{"formula": "O-vacancy defect in an a-In-Zn-O film composition of In:Zn = 1:2 (atomic)", "case": "structure 1, 156 atoms per cell", "xc": "HISS + transition-state theory with r2SCAN prefactors", "remark": "a learned potential made the glass; not checked against measurements", "activation energy for defect diffusion (charge +2, 100–400 °C) [eV]": 1.36, "log10 of the diffusion prefactor in cm²/s (charge +2, 100 to 400 °C)": -1.2}
{"formula": "H interstitial in amorphous In-Zn-O (In:Zn = 1:3)", "case": "structure 5, 153 atoms per cell", "xc": "HISS + transition-state theory with r2SCAN prefactors", "remark": "a learned potential made the glass; the activation energy is too high, to judge by measurements", "activation energy for defect diffusion (charge +1, 100–400 °C) [eV]": 1.33, "log10 of the diffusion prefactor in cm²/s (charge +1, 100 to 400 °C)": -1.6}
{"formula": "interstitial H in amorphous InGaZnO4", "case": "168-atom sample no. 4", "xc": "HSE06 + transition-state theory with r2SCAN prefactors", "remark": "a learned potential made the glass; the activation energy is too high, to judge by measurements; the highest saddle's energy is only estimated", "activation energy for defect diffusion (charge +1, 100–400 °C) [eV]": 1.46, "log10 of the diffusion prefactor in cm²/s (charge +1, 100 to 400 °C)": -0.2}
{"formula": "an O vacancy in amorphous In-Zn oxide (In:Zn = 2:1)", "case": "168-atom sample no. 8", "xc": "HISS + transition-state theory with r2SCAN prefactors", "remark": "a learned potential made the glass; not checked against measurements; the highest saddle's energy is only estimated; corrected for the glass's own relaxation", "activation energy for defect diffusion (charge +2, 100–400 °C) [eV]": 1.38, "log10 of the diffusion prefactor in cm²/s (charge +2, 100 to 400 °C)": -0.9}
{"formula": "interstitial H in amorphous In-Ga-Zn oxide (In:Ga:Zn = 2:3:1)", "case": "174-atom sample no. 7", "xc": "HISS + transition-state theory with r2SCAN prefactors", "remark": "a learned potential made the glass; the activation energy is too high, to judge by measurements", "activation energy for defect diffusion (charge +1, 100–400 °C) [eV]": 1.43, "log10 of the diffusion prefactor in cm²/s (charge +1, 100 to 400 °C)": -1.7}
{"formula": "V_O in a-In-Ga-Zn-O (In:Ga:Zn = 3:1:2)", "case": "mean of the samples", "xc": "HSE06 (relaxed in HSE06) + transition-state theory with r2SCAN prefactors", "remark": "a learned potential made the glass; not checked against measurements", "activation energy for defect diffusion (charge +2, 100–400 °C) [eV]": 1.46}
{"formula": "H interstitial in amorphous In-Ga-O (In:Ga = 1:5)", "case": "structure 6, 180 atoms per cell", "xc": "HSE06 (relaxed in HSE06) + transition-state theory with r2SCAN prefactors", "remark": "a learned potential made the glass; the activation energy is too high, to judge by measurements", "activation energy for defect diffusion (charge +1, 100–400 °C) [eV]": 1.54, "log10 of the diffusion prefactor in cm²/s (charge +1, 100 to 400 °C)": -1.2}
{"formula": "H interstitial in amorphous Ga-Zn-O (Ga:Zn = 5:1)", "case": "structure 8, 174 atoms per cell", "xc": "HISS + transition-state theory with r2SCAN prefactors", "remark": "a learned potential made the glass; the activation energy is too high, to judge by measurements", "activation energy for defect diffusion (charge +1, 100–400 °C) [eV]": 1.42, "log10 of the diffusion prefactor in cm²/s (charge +1, 100 to 400 °C)": -1.0}